| Compound | Space group | Theory | Result |
|---|---|---|---|
| orthorhombic Al3O3N | Pnma | DFT (r2SCAN) | average on-site force constant of Al 343 N/m; average on-site force constant of O 269 N/m; average on-site force constant of N 409 N/m |
| CaAl2C2 | P-3m1 | DFT (r2SCAN) | average on-site force constant of Ca 126 N/m; average on-site force constant of Al 253 N/m; average on-site force constant of C 218 N/m |
| monoclinic AlLiB2O5 | C2/c | DFT (r2SCAN) | average on-site force constant of Li 62 N/m; average on-site force constant of Al 473 N/m; average on-site force constant of B 668 N/m; average on-site force constant of O 411 N/m |
| orthorhombic Zn2HgO3 | Fdd2 | DFT (r2SCAN) | average on-site force constant of Hg 103 N/m; average on-site force constant of Zn 161 N/m; average on-site force constant of O 169 N/m |
| double perovskite TmSr2SbO6 | - | DFT (r2SCAN) | average on-site force constant of Sr 105 N/m; average on-site force constant of Tm 289 N/m; average on-site force constant of Sb 602 N/m; average on-site force constant of O 190 N/m |
| Ca2SnIrO6 | P21/c | DFT (r2SCAN) | average on-site force constant of Ca 128 N/m; average on-site force constant of Sn 389 N/m; average on-site force constant of Ir 580 N/m; average on-site force constant of O 191 N/m |
| trigonal Bi2Sr2Se5 | P-3m1 | r²SCAN+rVV10 | average on-site force constant of Sr 84 N/m; average on-site force constant of Bi 82 N/m; average on-site force constant of Se 74 N/m |
| anti-Ruddlesden–Popper Bi2Ca4O | - | r²SCAN+rVV10 | average on-site force constant of Ca 79 N/m; average on-site force constant of Bi 81 N/m; average on-site force constant of O 91 N/m |